According to DFT (LDA), CSe2 [Cmce] (at 0.5 GPa) has a theoretical band gap of 1.19 eV. At the BEEF-vdW level, PtCu6In [P-6m2, hexagonal] (under 7.5 GPa) shows a density of states within about 0.2 eV of the Fermi level of 0.336 states/eV per atom.